Simulation summary

The band of the O-H stretch of OH bonded to Hf (one mode per cell) at the reacting site after the step (O)2Hf(NEtMe)2* + H2O → (O)2Hf(NEtMe)(OH)* + HNEtMe (earlier: Hf(NEtMe)4 binds at O-H and loses NEtMe as HNEtMe, then the grafted group loses NEtMe as HNEtMe to another O-H) on amorphous SiO2 with 4.1 OH per nm² (1.5 nm² cell) was studied in r2SCAN+rVV10 (remark: one small patch, and a learned potential made the glass; the product may have lower forms), where its mean length of the stretching bonds equals 0.955 Å and its Cartesian force constant between the bond's two atoms (along the bond) equals 52.7 eV/Å².